Computed values

Formula & Symmetry & Method & Average DOS within approximately ±0.4 eV of the Fermi level [states/eV per atom] \\
\hline
HfW₄Se₁₀ & P3̄m1 & PBEsol & 0.442 \\